Calculated properties

Compound, Symmetry, System, Method, Remark, Result
In4SSe, C2/m, "biaxial ε_∥ = +2%, (001) plane", vdW-DF-cx, -, "density of states within about 0.2 eV of the Fermi level 0.283 states/eV per atom; energy relative to the unstrained cell 1.863 meV/atom; mean in-plane stress, positive in tension 0.520 GPa"
Ti5Ni3, P4/mmm, on the lattice of Ti5Ir3, DFT-r2SCAN, -, density of states within about 0.2 eV of the Fermi level 1.017 states/eV per atom
AlLuK2O4, P2/m, -, DFT-PBEsol, -, transverse speed of sound in a polycrystal 3.410 km/s; elastic Debye temperature 477.7 K
Sc2MgGeO6, R3, -, DFT-r2SCAN, -, electron effective mass 0.97 m_e
HgSn2Pb3Te6, C2/m, -, AM05, doubtful: it includes the strain energy of another functional's geometry, formation energy -0.27 eV/atom
TlLaNa2I6, R3, -, PET-OMAD-S (machine-learned potential), without LO-TO splitting, highest zone-center phonon 141 cm-1
Zn2SrF6, P-31m, -, SOGGA, -, volume 14.1 Å³/atom
MoTaHf2S4Se4, C2/m, -, vdW-DF, not the ground state, magnetic moment 0.19 μB/atom
Al2AsSb, I-42d, "biaxial ε_∥ = +2.4%, (001) plane", DFT-PBEsol, -, "energy relative to the unstrained cell 7.971 meV/atom; mean in-plane stress, positive in tension 2.025 GPa"
AuK2As, Cmcm, -, PET-MAD-S 1.6 (machine-learned potential), without LO-TO splitting, highest zone-center phonon 206 cm-1
ZnHf2Mg, P4mm, -, DFT-r2SCAN, doubtful, resistivity at 300 K 35.0 μΩ cm
chalcopyrite MgSiP2, I-42d, -2.25% uniaxial strain along [001], DFT-r2SCAN, -, "energy relative to the unstrained cell 1.332 meV/atom; uniaxial stress, positive in tension -0.864 GPa"
BeO2, Pa-3, -, r²SCAN+D3(BJ)-ATM, -, lowest optical phonon at the zone centre (negative if imaginary) 360.8 cm⁻¹; mean electronic relative permittivity 3.542; long-wavelength refractive index (mean over directions) 1.882; birefringence (extraordinary less ordinary index) 0.000
Fe3Co2, C2/m, -, PBEsol+SOC, -, magnetic moment 2.22 μB/atom
AuTeH, P-1, -, rev-vdW-DF2, -, volume 25.7 Å³/atom
Hf3SSe4Te, P3m1, uniaxial strain ∥ [11-20]: +0.5%, r²SCAN+D3(BJ), -, lowest optical phonon at the zone centre (negative if imaginary) 17.25 cm⁻¹
Al3InAsSb3, R3m, -, TASK, -, electron effective mass 0.14 m_e
Al2Ga4InSb7, R3m, -, DFT-r2SCAN, -, electron effective mass 0.03 m_e
SrNa4P2, R-3m, -, PET-MAD-S 1.6 (machine-learned potential), -, elastic constant C44 12.43 GPa; Poisson's ratio (Hill average) 0.305; longitudinal speed of sound in a polycrystal 4.653 km/s; transverse speed of sound in a polycrystal 2.466 km/s; elastic Debye temperature 285.4 K
InLiK2Cl6, P-3m1, -, DFT-PBEsol, -, electron effective mass 0.57 m_e
Ag2Tl2Rb3CsTe4, Pm, -, DFT-HSE06, -, mean distance from the Ag site to its 3 nearest neighbours 2.800 Å
PbSnGe2, P3m1, -, DFT-PBEsol, -, theoretical band gap 0.00 eV
SnCuAsSe, R3m, -, DFT-r2SCAN, -, lowest optical phonon at the zone centre (negative if imaginary) 44.90 cm⁻¹
InCuSb, F-43m, -, DFT (LDA), -, bulk modulus 79 GPa
ZrPtSSe3, Pm, on the lattice of TiPtSSe3, rVV10, -, lowest optical phonon at the zone centre (negative if imaginary) 82.34 cm⁻¹
NbYSi, P4/nmm, -, HISS, -, density of states within about 0.2 eV of the Fermi level 0.876 states/eV per atom
InMn2AgTe4, I-42m, "biaxial ε_∥ = +0.75%, (001) plane", MS0, -, volume 32.3 Å³/atom
Al4CuIr, I422, -, AM05, -, density of states within about 0.2 eV of the Fermi level 0.363 states/eV per atom
As2SSe2, R-3m, -, DFT (LDA), -, shear modulus (Hill average) 31.33 GPa; Young's modulus (Hill average) 77.11 GPa; elastic constant C11 138.3 GPa; elastic constant C12 31.81 GPa; elastic constant C13 25.92 GPa
SnSiO4, Cmmm, -, DFT-r2SCAN, -, longest distance from Si to its first shell of neighbours 1.865 Å
NbTa2, I4/mmm, -, PET-OMAD-S (machine-learned potential), -, elastic constant C44 21.38 GPa; Poisson's ratio (Hill average) 0.436; longitudinal speed of sound in a polycrystal 3.688 km/s; transverse speed of sound in a polycrystal 1.238 km/s; elastic Debye temperature 161.1 K
CuSn2, I4/mcm, -, PET-OMat-S (machine-learned potential), -, highest zone-centre vibration of the computed cell 140.4 cm⁻¹